Calculated properties

## Bi2Sn5S8 in #164, electrons in the conduction band
r2SCAN+SOC results
remark: The undoped crystal's own electrons and holes change the coefficient by 10 μV/K or more up to 10²⁰ per cm³ at 300 K, up to 10²⁰ at 600 K and up to 10²⁰ at 900 K, and the second set's often at heavier doping and lower temperature too. Those values, of which some even have their sign reversed, hang on the overlap, and on giving electrons and holes the same relaxation time. r2SCAN can close a real gap. HSE06 gives these bands no gap
Seebeck coefficient at 300 K (doping 1e+18 per cm³): 12 μV/K
Seebeck coefficient at 300 K (doping 1e+19 per cm³): 12 μV/K
Seebeck coefficient at 300 K (doping 1e+20 per cm³): 15 μV/K
Seebeck coefficient at 300 K (doping 1e+21 per cm³): -33 μV/K

## Ta4N5 in #87
PBEsol+SOC results
plasma energy: 5.4 eV
root mean square Fermi speed: 0.86 ×10⁶ m/s
coupling weighted logarithmic mean phonon energy: 20 meV
coupling weighted root mean square phonon energy: 34 meV
lambda times mean square phonon energy: 790 meV²
phonon energy below which half of lambda lies: 16 meV

## cubic double perovskite strontium zinc tungstate, electrons in the conduction band
r2SCAN+SOC results
Seebeck coefficient at 900 K (doping 1e+18 per cm³): -837 μV/K
Seebeck coefficient at 900 K (doping 1e+19 per cm³): -638 μV/K
Seebeck coefficient at 900 K (doping 1e+20 per cm³): -440 μV/K
Seebeck coefficient at 900 K (doping 1e+21 per cm³): -242 μV/K

## Ba2YGaTe5 in #36
r2SCAN+rVV10 results
remark: without LO-TO splitting
highest zone-center phonon: 233 cm-1

## KNa2GaO3 in #62
r²SCAN results
rms displacement along one axis at 0 K (K): 0.063 Å
rms displacement along one axis at 0 K (Na): 0.066 Å
rms displacement along one axis at 0 K (Ga): 0.038 Å
rms displacement along one axis at 0 K (O): 0.064 Å

## half-Heusler ZrPtSn
r²SCAN results
mean longitudinal polar phonon: 25 meV

## CoMn3O8 in #166, calculated at 300 K
r2SCAN+U+rVV10 results
lattice thermal conductivity (a): 150 W/(m K)
lattice thermal conductivity (b): 150 W/(m K)
lattice thermal conductivity (c): 5.3 W/(m K)

## La4Co3MnO12 in #2
r2SCAN+U results
rms displacement along one axis at 298 K (La): 0.072 Å
rms displacement along one axis at 298 K (Co): 0.059 Å
rms displacement along one axis at 298 K (Mn): 0.055 Å
rms displacement along one axis at 298 K (O): 0.086 Å